Calculated properties

An ordered monolayer of the alcohol C4H10O (R-OH → RO* + H*, R = butyl, H* on a surface anion) on HfO2(001) (monoclinic, clean surface) was studied in r2SCAN+rVV10 on rev-vdW-DF2 geometries (remark: this kind of calculation missed its lab check), where its packing density with the lower energy per molecule (2.53 vs. 3.79) equals 2.53 molecules/nm².

An ordered monolayer of the carboxylic acid C13H26O2 (R-COOH → RCOO* + ½ H2, R = dodecyl) on bare Cu(100) was studied in optB88-vdW on rev-vdW-DF2 geometries (remark: this kind of calculation missed its lab check), where its surface coverage that minimizes the energy per molecule (out of 3.94, 4.51 and 5.26) equals 5.26 molecules/nm².